Computed values

Calculations on KInO2 in R-3m with r2SCAN+rVV10 yield an energy of formation of -1.9 eV per atom.

Calculations on TaVC in #62 with r2SCAN yield an energy of formation of -0.6 eV per atom.